First-principles data

Formula  Symmetry  Case  Method  Remark  Result
zinc blende GaAs  -  Ge replacing As (Ge(As)), q = -1, defect density 1×10²⁰ cm⁻³, without phonon-carrier scattering  r2SCAN + T-matrix and Boltzmann transport  this method missed its lab check on dopants that give free carriers; the defect's scattering is probably a little low; the change in the bonds probably reaches beyond the atoms calculated  lattice thermal conductivity at 200 K 62.6 W/(m K); lattice thermal conductivity at 400 K 28.9 W/(m K); lattice thermal conductivity at 600 K 18.2 W/(m K)
hexagonal GaN  -  Ge-F pair (Ge(Ga)–F(i)), charge 0, atom: Ge with 4 N at 1.92 to 1.94 Å and 1 F at 1.95 Å, part of the defect  r²SCAN  -  Bader charge of Ge (ground state) 2.10 e
ordered In0.125Al0.875N  Cm  Fe in an interstitial position (Fe(i)), ordered alloy, Fe chemical potential of -0.05 eV with respect to elemental iron  r2SCAN with HSE06 band edges  a lower state may be missing; an unsure finite-size correction; not checked against measurements  formation energy with Fermi level at valence band top (charge +4) 0.20 eV; formation energy with Fermi level at valence band top (charge +3) -0.41 eV
the gas-phase dissociation GaH2(NHtBu) → GaH(NHtBu) + H  -  -  PBE0-D3(BJ)//ωB97X-D3(BJ)  not checked against measurements  bond dissociation energy at 0 K 3.31 eV
OH-terminated α-cristobalite SiO2(101) bearing 4.9 single Si–OH groups per square nanometer  -  N atom (in C8H19N2OW; bonded to C and W; one of 2 alike) of the adsorbed product of the step O-W(NtBu)2(NMe2)* + H2O → O-W(NtBu)2(OH)* + HNMe2 (earlier: W(NtBu)2(NMe2)2 binds at O-H and loses NMe2 as HNMe2), surface concentration Γ = 0.61 nm⁻²  r2SCAN ΔSCF on r2SCAN+rVV10 geometries  not checked against measurements; the product may have lower forms  core-level N 1s binding-energy shift (relative to N bonded to C and W in gaseous W(NtBu)2(NMe2)2) 0.61 eV; initial-state part of the N 1s shift (relative to N bonded to C and W in gaseous W(NtBu)2(NMe2)2) 0.97 eV; final-state (screening) part of the N 1s shift (relative to N bonded to C and W in gaseous W(NtBu)2(NMe2)2) -0.36 eV
Cl_O defect in a-In-Ga-Zn-O with a cation ratio of In:Ga:Zn = 3:2:1  -  at an O position whose bonds measured 1.88 and 1.89 Å to Ga and 2.25 and 2.29 Å to In before the defect was created  HSE06 (relaxed in HSE06)  a learned potential made the glass; not checked against measurements; one site in one model  transition level below conduction band (+1/-1) -0.22 eV
t-phase HfO2 (space group P42/nmc) with 9.38 cation% Ce  -  stress-free, Hf29Ce3O64 SQS supercell, one configuration  GGA-PBEsol  the same calculation in r2SCAN+rVV10 missed its lab check  energy relative to the polar Pca21 phase 49.2 meV per formula unit
clean ruthenium (0001) surface  -  RuO4 adsorbed on a full inhibitor layer of HCOOH (bound by HCOOH → CHO2* + ½ H2; 7.6 per nm²), less one molecule per cell,, 1.57 nm² surface unit cell  r2SCAN+rVV10  not checked against measurements; the inhibitors move aside, over an unknown barrier  molecular adsorption energy (negative if bound) -2.61 eV